Calculated properties

formula & system & theory & min. d(Sn–Sn), intracluster [Å] & minimum distance to surface N atoms [Å] & total Bader charge of the cluster [e] & sum of the Hirshfeld spin moments of the cluster atoms [Bohr magnetons] & E_adh, frozen free-cluster reference (positive = bound) [eV] \\
\hline
a 3-atom Sn cluster on β-Si3N4(10-10) with 4.5 NH2 and 4.5 NH per nm² & lowest flat-lying form & r²SCAN+rVV10 & 2.66 & 2.37 & -0.06 & 0.0 & 1.42 \\